{"compound": "Ca2LaSi4", "space_group": "Immm, no. 71", "method": "r²SCAN", "ρph(300 K) along the best-conducting direction (r2SCAN, SOC-corrected where applicable) [micro-ohm cm]": 23.77}
{"compound": "Ru5Rh3", "space_group": "Pmm2", "method": "r²SCAN", "ρph(300 K) along the best-conducting direction (r2SCAN, SOC-corrected where applicable) [micro-ohm cm]": 10.09}
{"compound": "Ti3RhC2", "space_group": "P63/mmc, no. 194", "method": "r²SCAN", "ρph(300 K) along the best-conducting direction (r2SCAN, SOC-corrected where applicable) [micro-ohm cm]": 14.19}
{"compound": "Sc4As3S", "space_group": "Cmmm, no. 65", "method": "r²SCAN", "ρph(300 K) along the best-conducting direction (r2SCAN, SOC-corrected where applicable) [micro-ohm cm]": 16.15}
{"compound": "C49 titanium disilicide", "space_group": "Cmcm, no. 63", "method": "r²SCAN", "ρph(300 K) along the best-conducting direction (r2SCAN, SOC-corrected where applicable) [micro-ohm cm]": 13.06}
{"compound": "Ti3VC4", "space_group": "Cmmm, no. 65", "method": "r²SCAN", "ρph(300 K) along the best-conducting direction (r2SCAN, SOC-corrected where applicable) [micro-ohm cm]": 21.63}
{"compound": "La2Pd21P6", "space_group": "Fm-3m, no. 225", "method": "r²SCAN", "ρph(300 K) along the best-conducting direction (r2SCAN, SOC-corrected where applicable) [micro-ohm cm]": 60.47}
{"compound": "ScZnIn", "space_group": "P-62m", "system": "spin-orbit: if heavy", "method": "r²SCAN", "ρph(300 K) along the best-conducting direction (r2SCAN, SOC-corrected where applicable) [micro-ohm cm]": 42.52, "ρ_max/ρ_min over directions (r2SCAN, SOC-corrected where applicable)": 1.34, "r2SCAN Ziman electron-phonon resistivity at 77 K, SOC-corrected where applicable [micro-ohm cm]": 9.08, "r2SCAN phonon-limited temperature coefficient of resistivity α at 300 K with any correction for spin-orbit coupling [% per K]": 0.350, "electron Drude lifetime τD at T = 300 K from r2SCAN, with spin–orbit correction if any [fs]": 7.1, "r2SCAN plasma energy including any spin-orbit correction [eV]": 3.85}
{"compound": "ErRh2B2C", "space_group": "I4/mmm", "method": "r²SCAN", "ρph(300 K) along the best-conducting direction (r2SCAN, SOC-corrected where applicable) [micro-ohm cm]": 18.08}
{"compound": "CaAgGa", "space_group": "Pnma", "method": "r²SCAN", "ρph(300 K) along the best-conducting direction (r2SCAN, SOC-corrected where applicable) [micro-ohm cm]": 23.48}
{"compound": "Sr3Zn3Al", "space_group": "Cmcm", "system": "spin-orbit: if heavy", "method": "r²SCAN", "ρph(300 K) along the best-conducting direction (r2SCAN, SOC-corrected where applicable) [micro-ohm cm]": 35.17, "ρ_max/ρ_min over directions (r2SCAN, SOC-corrected where applicable)": 4.26, "electron-phonon resistivity at 77 K in the Ziman approximation [micro-ohm cm]": 11.76, "r2SCAN phonon-limited temperature coefficient of resistivity α at 300 K with any correction for spin-orbit coupling [% per K]": 0.348, "electron Drude lifetime τD at T = 300 K from r2SCAN, with spin–orbit correction if any [fs]": 9.9, "r2SCAN plasma energy including any spin-orbit correction [eV]": 2.88}
{"compound": "ScTi2N3", "space_group": "P-3m1, no. 164", "system": "spin-orbit: if heavy", "method": "r²SCAN", "ρph(300 K) along the best-conducting direction (r2SCAN, SOC-corrected where applicable) [micro-ohm cm]": 24.11, "ρ_max/ρ_min over directions (r2SCAN, SOC-corrected where applicable)": 1.55, "r2SCAN Ziman electron-phonon resistivity at 77 K, SOC-corrected where applicable [micro-ohm cm]": 2.06, "r2SCAN phonon-limited temperature coefficient of resistivity α at 300 K with any correction for spin-orbit coupling [% per K]": 0.448, "electron Drude lifetime τD at T = 300 K from r2SCAN, with spin–orbit correction if any [fs]": 6.8, "r2SCAN plasma energy including any spin-orbit correction [eV]": 5.12}
{"compound": "NiZnAl4", "space_group": "I4/mcm", "system": "spin-orbit: if heavy", "method": "r²SCAN", "ρph(300 K) along the best-conducting direction (r2SCAN, SOC-corrected where applicable) [micro-ohm cm]": 14.04, "ρ_max/ρ_min over directions (r2SCAN, SOC-corrected where applicable)": 1.27, "r2SCAN Ziman electron-phonon resistivity at 77 K, SOC-corrected where applicable [micro-ohm cm]": 1.96, "r2SCAN phonon-limited temperature coefficient of resistivity α at 300 K with any correction for spin-orbit coupling [% per K]": 0.386, "electron Drude lifetime τD at T = 300 K from r2SCAN, with spin–orbit correction if any [fs]": 11.9, "r2SCAN plasma energy including any spin-orbit correction [eV]": 5.02}
{"compound": "YSc2O4", "space_group": "Cmcm", "method": "r²SCAN", "ρph(300 K) along the best-conducting direction (r2SCAN, SOC-corrected where applicable) [micro-ohm cm]": 25.93}
{"compound": "Rh2NbGa", "space_group": "I4/mmm, no. 139", "method": "r²SCAN", "ρph(300 K) along the best-conducting direction (r2SCAN, SOC-corrected where applicable) [micro-ohm cm]": 16.13}
{"compound": "Ti6ON2", "space_group": "P42/mnm, no. 136", "system": "spin-orbit: if heavy", "method": "r²SCAN", "ρph(300 K) along the best-conducting direction (r2SCAN, SOC-corrected where applicable) [micro-ohm cm]": 18.46, "ρ_max/ρ_min over directions (r2SCAN, SOC-corrected where applicable)": 3.20, "r2SCAN Ziman electron-phonon resistivity at 77 K, SOC-corrected where applicable [micro-ohm cm]": 2.51, "r2SCAN phonon-limited temperature coefficient of resistivity α at 300 K with any correction for spin-orbit coupling [% per K]": 0.443, "electron Drude lifetime τD at T = 300 K from r2SCAN, with spin–orbit correction if any [fs]": 13.5, "r2SCAN plasma energy including any spin-orbit correction [eV]": 3.26}
{"compound": "fluorite-type nickel disilicide", "method": "r²SCAN", "ρph(300 K) along the best-conducting direction (r2SCAN, SOC-corrected where applicable) [micro-ohm cm]": 11.69}
{"compound": "YRhSi", "space_group": "Pnma", "method": "r²SCAN", "ρph(300 K) along the best-conducting direction (r2SCAN, SOC-corrected where applicable) [micro-ohm cm]": 35.88}
{"compound": "Ti2MoIn", "space_group": "Fm-3m, no. 225", "system": "spin-orbit: if heavy", "method": "r²SCAN", "ρph(300 K) along the best-conducting direction (r2SCAN, SOC-corrected where applicable) [micro-ohm cm]": 29.65, "ρ_max/ρ_min over directions (r2SCAN, SOC-corrected where applicable)": 1.00, "r2SCAN Ziman electron-phonon resistivity at 77 K, SOC-corrected where applicable [micro-ohm cm]": 3.96, "r2SCAN phonon-limited temperature coefficient of resistivity α at 300 K with any correction for spin-orbit coupling [% per K]": 0.375, "electron mean free time in the Drude model at 300 K [fs]": 14.1, "r2SCAN plasma frequency [eV]": 3.42}
{"compound": "zirconium dodecaboride (ZrB12)", "space_group": "Fm-3m, no. 225", "method": "r²SCAN", "ρph(300 K) along the best-conducting direction (r2SCAN, SOC-corrected where applicable) [micro-ohm cm]": 19.95}
{"compound": "Nb2CuSi2", "space_group": "C2/m, no. 12", "system": "spin-orbit: if heavy", "method": "r²SCAN", "ρph(300 K) along the best-conducting direction (r2SCAN, SOC-corrected where applicable) [micro-ohm cm]": 31.79, "ρ_max/ρ_min over directions (r2SCAN, SOC-corrected where applicable)": 1.50, "r2SCAN Ziman electron-phonon resistivity at 77 K, SOC-corrected where applicable [micro-ohm cm]": 5.23, "phonon-limited (1/ρ)(dρ/dT) at T = 300 K [% per K]": 0.381, "electron Drude lifetime τD at T = 300 K from r2SCAN, with spin–orbit correction if any [fs]": 11.0, "r2SCAN plasma energy including any spin-orbit correction [eV]": 3.30}
{"compound": "ScZrN2", "space_group": "P4/mmm, no. 123", "method": "r²SCAN", "ρph(300 K) along the best-conducting direction (r2SCAN, SOC-corrected where applicable) [micro-ohm cm]": 10.12}
{"compound": "Na3Rh4Ga4", "space_group": "I-43m, no. 217", "system": "spin-orbit: if heavy", "method": "r²SCAN", "ρph(300 K) along the best-conducting direction (r2SCAN, SOC-corrected where applicable) [micro-ohm cm]": 73.54, "ρ_max/ρ_min over directions (r2SCAN, SOC-corrected where applicable)": 1.00, "r2SCAN Ziman electron-phonon resistivity at 77 K, SOC-corrected where applicable [micro-ohm cm]": 14.82, "r2SCAN phonon-limited temperature coefficient of resistivity α at 300 K with any correction for spin-orbit coupling [% per K]": 0.348, "electron mean free time in the Drude model at 300 K [fs]": 8.79, "r2SCAN plasma frequency [eV]": 2.75}
{"compound": "Pd5AlP", "space_group": "P4/mmm, no. 123", "method": "r²SCAN", "ρph(300 K) along the best-conducting direction (r2SCAN, SOC-corrected where applicable) [micro-ohm cm]": 11.12}